DFT results

| compound | symmetry | case | functional | shortest H-Rh distance [Å] |
|---|---|---|---|---|
| Rh | Fm3̄m | Ti_Rh + H_i defect complex, cell with 108 lattice sites, defect–defect distance 1.90 Å, 3 bridging host atoms, H 3-fold coordinated to Rh | r2SCAN meta-GGA | 1.70 |